First-principles data

r2SCAN meta-GGA run on ZnGeO3 (space group #38), +2% uniaxial deformation along [010] finished: d_max from Zn to its first coordination shell = 2.104 Å, average transverse strain = -0.768 %